BaVAs<sub>2</sub>O<sub>8</sub> (C2/m) by r2SCAN-L => largest spin moment on one atom 0.962 μB
BaLa<sub>2</sub>FeS<sub>5</sub> (I4/mcm), spin-polarized, FM by vdW-DF => largest spin moment on one atom 3.149 μB